Computed values

| Crystal | Symmetry | Functional | Volume [Å³ per atom] |
|---|---|---|---|
| Y2Ge3N4 | P21 | DFT-r2SCAN | 15.8 |
| BiPtTiO6 | #149 | r2SCAN+rVV10 | 12.2 |